[DFT-HSE06] MgPb4S5 (R-3m): calculated band gap Eg = 0.78 eV
[GFN1-xTB (tight binding)] Ti6O (P-31m): lowest zone-center optical phonon frequency (negative if imaginary) = 158.7 cm⁻¹